Pt<sub>3</sub>CoSi<sub>8</sub> (Pm-3m)
functional: DFT (r2SCAN)
lowest q = 0 optical phonon frequency ν<sub>opt</sub> (minus sign if imaginary): 101.2 1/cm

PtLiH (P4/mmm)
functional: DFT-PBEsol
lowest q = 0 optical phonon frequency ν<sub>opt</sub> (minus sign if imaginary): 207.1 1/cm

GaAlB2Sb4 (Cm)
functional: DFT-PBEsol
lowest q = 0 optical phonon frequency ν<sub>opt</sub> (minus sign if imaginary): 44.05 1/cm

Mg<sub>2</sub>SSe (I4<sub>1</sub>/amd), under an applied pressure of 2 GPa
functional: DFT-PBEsol
lowest q = 0 optical phonon frequency ν<sub>opt</sub> (minus sign if imaginary): 91.06 1/cm

cubic perovskite SrFeO3 (Pm-3m), +3% uniaxial strain along [001]
functional: DFT (r2SCAN)
lowest q = 0 optical phonon frequency ν<sub>opt</sub> (minus sign if imaginary): 157.7 1/cm

Ga<sub>2</sub>NAs (P3m1), under biaxial strain of +1.5% in the (11-20) plane
functional: SevenNet-0 (machine-learned potential)
lowest q = 0 optical phonon frequency ν<sub>opt</sub> (minus sign if imaginary): 42.32 1/cm

GaNbO4 (C2/m), +1.5% biaxial strain in the (001) plane
functional: DFT (r2SCAN)
lowest q = 0 optical phonon frequency ν<sub>opt</sub> (minus sign if imaginary): 99.02 1/cm
relative permittivity ε<sub>r</sub> (electronic contribution, averaged over directions): 4.245
n<sub>avg</sub> (long-wavelength limit, mean over directions): 2.060

tungsten triselenide (Im-3)
functional: DFT (r2SCAN)
lowest q = 0 optical phonon frequency ν<sub>opt</sub> (minus sign if imaginary): 76.07 1/cm

AlNiCoNb (F-43m), under an applied pressure of 6 GPa
functional: SevenNet-l3i5 (machine-learned potential)
lowest q = 0 optical phonon frequency ν<sub>opt</sub> (minus sign if imaginary): 18.37 1/cm

Al<sub>2</sub>PAs (P3m1), under biaxial strain of -1.2% in the (0001) plane
functional: DFT-PBEsol
lowest q = 0 optical phonon frequency ν<sub>opt</sub> (minus sign if imaginary): 80.91 1/cm
average κ<sub>L</sub> at 300 K: 45.81 W/m·K
in-plane (⊥ c) lattice thermal conductivity at 300 K: 50.10 W/m·K
lattice thermal conductivity in the c direction at 300 K: 37.22 W/m·K
directionally averaged lattice thermal conductivity at 300 K without isotope scattering: 45.81 W/m·K

In<sub>2</sub>Ag<sub>2</sub>MgSr (P-3m1), +3% [1-100]/[0001] shear strain
functional: PET-MAD-S 1.6 (machine-learned potential)
lowest q = 0 optical phonon frequency ν<sub>opt</sub> (minus sign if imaginary): 44.48 1/cm

RuBa<sub>2</sub>BO<sub>6</sub> (Fm-3m)
functional: DFT (r2SCAN)
remark: not the ground state
lowest q = 0 optical phonon frequency ν<sub>opt</sub> (minus sign if imaginary): -709.8 1/cm